{"compound": "SrMg₅SeS₅", "space_group": "#1", "method": "r²SCAN", "formation energy [eV/atom]": -1.7}
{"compound": "TaW₄Mo₅(101) surface", "space_group": "#123", "system": "9.3 Å film", "method": "r²SCAN", "E_surf [J/m^2]": 3.8}
{"compound": "MgPb₃S₂Se₂(101̄0) surface", "space_group": "#166", "system": "5.9 Å film", "method": "MS1", "ionization potential [eV]": 4.9}
{"compound": "LuF₃", "space_group": "#221", "system": "V_Lu× defect, 32-atom cell, Lu-rich", "method": "PET-OMat-S (machine-learned potential)", "E_form [eV]": 19.7}
{"compound": "BaCdBiF(100) surface", "space_group": "#129", "system": "9.3 Å film", "method": "r²SCAN", "ionization potential [eV]": 3.0}
{"compound": "Mg2SiO4", "space_group": "P-3m1", "system": "As substituting for Si, 1 in 6", "method": "GGA-PBEsol", "net μ_spin per cell [Bohr magnetons]": 1, "maximum spin magnetic moment on a single atom [Bohr magnetons]": 0.255}
{"compound": "Mo3Co3Al2", "space_group": "R32", "system": "Zn substituting for Al, 1 in 8", "method": "BEEF-vdW", "electronic density of states near the Fermi level (within about 0.4 eV) [states/eV per atom]": 0.912}
{"compound": "LaRhNiP₂(100) surface", "space_group": "#129", "system": "10.2 Å film", "method": "r²SCAN", "work function φ [eV]": 3.9}